Calculated properties

| compound | space group | functional | computed VBM–CBM gap [eV] |
|---|---|---|---|
| Mg3Zr2O7 | I4/mmm | DFT-r2SCAN | 1.43 |
| W2Be | I4/mcm | DFT-r2SCAN | 0.00 |
| SrBi2Se4 | R-3m | DFT-HSE06 | 1.21 |
| Sr11Cd6Sb12 | C2/m | DFT-HSE06 | 0.82 |
| LiAg7Hf4(PO4)8 | P1 | r²SCANh | 3.77 |
| Pd16ZnSi15 | Cm | DFT-r2SCAN | 0.00 |
| Sr4HfO6 | R-3c | DFT-HSE06 | 5.37 |
| Ba3AlAs3 | Cmce | DFT-HSE06 | 1.27 |
| Sc23InAl40O96 | C222 | DFT-r2SCAN | 4.53 |
| ordered Hg0.5Zn0.5GeAs2 | I-4 | DFT-HSE06 | 0.46 |
| Y5Pb3 | P6_3/mcm | DFT-r2SCAN | 0.00 |
| Ga4SnAs2Te | I-42m | DFT-HSE06 | 0.57 |
| ZrNi3Ga2 | P-3m1 | DFT-r2SCAN | 0.00 |
| CsYZnTe3 | Cmcm | HSE06+D3 | 1.98 |
| Y8BiSc18N27 | P-3m1 | r²SCANh | 1.07 |
| ZrMoN2 | P63/mmc | DFT-HSE06 | 0.00 |
| ordered Mg0.125Zn0.875Se | F-43m | DFT-HSE06 | 2.49 |
| CuRhSnS4 | P4_122 | DFT-HSE06 | 2.01 |
| Cu2SnSe2S | Cmc2_1 | DFT-HSE06 | 0.62 |
| ZrMnP | Pnma | DFT-r2SCAN | 0.00 |
| ordered Sr0.5Ca0.5TiO3 | Cmcm | G0W0 with spin-orbit coupling | 3.86 |
| BiSbO4 | P2_1/c | DFT-HSE06 | 4.12 |
| AgP2 | P2_1/c | DFT-HSE06 | 1.23 |
| Al2SnO5 | C2/c | DFT-HSE06 | 4.00 |